monoclinic MgZn3W4O16 (space group P2, no. 3), Se-on-O substitution (site 8 of 8), substituted fraction x = 1/32
functional: DFT-LDA
remark: doubtful: it includes the strain energy of another functional's geometry
energy of substitution: 5.55 eV

monoclinic YCo3O6 (space group C2/m, no. 12), Cd-on-Co substitution (site 1 of 2), substituted fraction x = 1/9
functional: r2SCAN meta-GGA
remark: doubtful
energy of substitution: 3.08 eV

trigonal CoAuIn3 (space group P3m1, no. 156), Pb-on-In substitution (9-fold site), substituted fraction x = 1/18
functional: DFT (PBEsol)
energy of substitution: 0.82 eV

trigonal GaAl3N2P2 (space group P3m1, no. 156), B-on-Ga substitution, substituted fraction x = 1/4
functional: HSE06 hybrid DFT
remark: doubtful: it includes the strain energy of another functional's geometry
energy of substitution: -0.78 eV

orthorhombic BiIO4 (space group Pca2_1, no. 29), H-on-O substitution (site 2 of 4), substituted fraction x = 1/16
functional: rVV10
energy of substitution: 3.16 eV

hexagonal Ti4C2SSe (space group P-6m2, no. 187), F-on-S substitution, substituted fraction x = 1/4
functional: DFT-LDA
remark: doubtful: it includes the strain energy of another functional's geometry
energy of substitution: -0.45 eV

MgCdZn2Se4 (space group Pmm2), In substituting for Mg, 1 in 4
functional: HSE06 hybrid DFT
energy of substitution: 2.67 eV

monoclinic Y2Ir3Si5 (space group C2/c, no. 15), Pb-on-Si substitution (site 1 of 3), substituted fraction x = 1/20
functional: r2SCAN meta-GGA
remark: doubtful: two programs disagree under PBEsol
energy of substitution: 2.78 eV

monoclinic LaSc3Al8 (space group Cm, no. 8), Ti-on-Sc substitution (next to 12 Al, 3 La and 1 Sc), substituted fraction x = 1/9
functional: r2SCAN meta-GGA
energy of substitution: 0.89 eV

V6GeSb (space group Pm-3), Zn substituting for Ge, 1 in 4
functional: DFT-LDA
remark: doubtful: it includes the strain energy of another functional's geometry
energy of substitution: 2.08 eV

rhombohedral LiBa2RuO6 (space group R-3m, no. 166), Mg-on-Li substitution, substituted fraction x = 1/4
functional: DFT (PBEsol)
energy of substitution: -2.10 eV

TlSnGaF6 (space group P3), Ag substituting for Sn, 1 in 6
functional: r2SCAN+rVV10
remark: doubtful: it includes the strain energy of another functional's geometry
energy of substitution: 2.96 eV

orthorhombic Cr2WMoC4 (space group Pmm2, no. 25), Mn-on-Cr substitution (site 2 of 2), substituted fraction x = 1/8
functional: HSE06 hybrid DFT
remark: doubtful: it includes the strain energy of another functional's geometry
energy of substitution: 1.10 eV

sinoite (Si2N2O), In-on-Si substitution, substituted fraction x = 1/16
functional: WC
remark: doubtful: it includes the strain energy of another functional's geometry
energy of substitution: 6.12 eV

tetragonal Cu2InGaTe4 (space group I-42m, no. 121), Cd-on-In substitution, substituted fraction x = 1/4
functional: vdW-DF-C09
energy of substitution: 0.27 eV

triclinic Cd4HgSeTe4 (space group P1, no. 1), Ga-on-Cd substitution (site 4 of 4), substituted fraction x = 1/12
functional: PBEsol+D3(BJ)
remark: doubtful: it includes the strain energy of another functional's geometry
energy of substitution: 0.72 eV

huanzalaite (MgWO4), Re-on-Mg substitution, substituted fraction x = 1/4
functional: DFT-LDA
remark: doubtful: it includes the strain energy of another functional's geometry
energy of substitution: 6.16 eV

monoclinic Al5PSb4 (space group Cm, no. 8), Ge-on-P substitution, substituted fraction x = 1/5
functional: DFT (PBEsol)
remark: doubtful
energy of substitution: 1.41 eV

triclinic MgLa4N (space group P-1, no. 2), O-on-N substitution, substituted fraction x = 1/6
functional: HSE06 hybrid DFT
remark: doubtful: it includes the strain energy of another functional's geometry
energy of substitution: -2.77 eV

Cu3PSe4 (space group Pmn21), Mn substituting for Cu (site 2 of 2), 1 in 12
functional: SevenNet-l3i5 (machine-learned potential)
energy of substitution: -0.38 eV

tetragonal LaYRu2Si2 (space group P4mm, no. 99), Gd-on-Y substitution, substituted fraction x = 1/4
functional: r2SCAN meta-GGA
remark: doubtful: it includes the strain energy of another functional's geometry
energy of substitution: 0.17 eV

hexagonal Ti6Ga2P (space group P-62m, no. 189), Hf-on-Ti substitution (12-fold site), substituted fraction x = 1/18
functional: r2SCAN+rVV10
remark: doubtful: it includes the strain energy of another functional's geometry
energy of substitution: 0.45 eV

tetragonal Ta2MoZn (space group P4/mmm, no. 123), Ga-on-Zn substitution, substituted fraction x = 1/8
functional: SG4
remark: doubtful: it includes the strain energy of another functional's geometry
energy of substitution: -0.61 eV

triclinic NbMoS3Se (space group P1, no. 1), I-on-Se substitution, substituted fraction x = 1/6
functional: MS-PBEl
remark: doubtful: it includes the strain energy of another functional's geometry
energy of substitution: 0.19 eV

δ-Al3Ni2 (space group P-3m1), Si substituting for Ni, 1 in 18
functional: DFT (PBEsol)
energy of substitution: 1.54 eV

cubic NbMn4In (space group F-43m, no. 216), Pb-on-In substitution, substituted fraction x = 1/4
functional: HSE06 hybrid DFT
remark: doubtful: it includes the strain energy of another functional's geometry
energy of substitution: 0.31 eV

Pd3In (space group Pm-3m), Mo substituting for In, 1 in 8
functional: TM
remark: doubtful: it includes the strain energy of another functional's geometry
energy of substitution: 0.87 eV

CaNi4O8 (space group R-3m), S substituting for O (site 1 of 2), 1 in 16
functional: r2SCAN meta-GGA
energy of substitution: 1.17 eV

triclinic LuWO4Cl (space group P-1, no. 2), Te-on-Cl substitution, substituted fraction x = 1/4
functional: TM
remark: doubtful: it includes the strain energy of another functional's geometry
energy of substitution: 3.31 eV

CsNaTiO3 (space group Cmcm), H substituting for O (6-fold site), 1 in 18
functional: MACE-MPA-0 (machine-learned potential)
energy of substitution: 4.59 eV

CdAlSbSe (space group R3m), Bi substituting for Sb, 1 in 16
functional: DFT (PBEsol)
energy of substitution: 0.48 eV

orthorhombic Ca2TiPd3Sb4 (space group C222, no. 21), Sn-on-Sb substitution (site 1 of 3), substituted fraction x = 1/12
functional: MS-B86bl
remark: doubtful: it includes the strain energy of another functional's geometry
energy of substitution: -0.13 eV